Calculated properties

[HISS] As DB [one Al, one Ga, one In back-bonded] near the Al2O3/As-terminated In0.5Ga0.5As(001) interface, 1.1 Å into the In0.5Ga0.5As from interface 1, the upper As-terminated (001) face of In0.5Ga0.5As against Al2O3, total charge 0, reaction: As-H + H2O → As-OH + H2 (remark: one path at one site in one model; an end point may not be fully relaxed; may include a change elsewhere in the stack; not checked against measurements): IS energy vs. isolated neutral passivated site + H2O(g) = 0.16 eV